Computed values

Task: estimate the BEEF-vdW result for Bi1 P1 S1 (Pnma, No. 62) (remark: doubtful: it includes the strain energy of another functional's geometry).
Answer: ΔH_f -0.08 eV per atom

Q: What does PBEsol give for a neutral missing Ti atom in Ba2 Fe1 O6 Ti1 (Fm-3m, No. 225) (40 atoms/cell) (remark: doubtful: the cells may be in different spin or electronic states, so their differences needn't come from the stated change)?
A: The net spin magnetization integrated over the cell is 11.43 μ_B and the largest single-site spin moment (m_max) is 2.062 μ_B.

Task: estimate the LDA result for the (001) surface of AgInSn3 (C2/m) (5.8 Å film).
Answer: workfunction 4.47 eV

Task: estimate the r2SCAN result for neutral He in an interstitial position in As3 In1 Ir4 La2 (P-4m2, No. 115) (30 atoms/cell).
Answer: density of states N(E) averaged over approximately E_F ± 0.4 eV 0.452 states/eV per atom

Task: estimate the PBEsol result for a Hf substitutional on Sc (site 2 of 3) in Al1 N6 Sc3 Y2 (C2, No. 5) (sublattice concentration 1/9) (remark: doubtful).
Answer: energy of substitution -0.46 eV

Q: What does r2SCAN give for Al4 O12 Sc3 Y1 (Pm, No. 6) (remark: doubtful)?
A: The conduction-band effective mass is 3.59 mₑ.

Q: What does HISS+SOC give for the (110) face of Al1 Rh2 Sc3 (P4/mmm, No. 123) (9.1 Å thin film) (remark: doubtful)?
A: The density of states N(E) averaged over approximately E_F ± 0.2 eV is 0.517 states/eV per atom.

Q: What does vdW-DF give for the (010) face of Ir1 Ni5 (Cm, No. 8) (7.6 Å thin film)?
A: The density of states N(E) averaged over approximately E_F ± 0.2 eV is 1.611 states/eV per atom, the spin polarisation of the electronic states near the Fermi level is -56.15 % and the largest single-site spin moment (m_max) is 0.791 μ_B.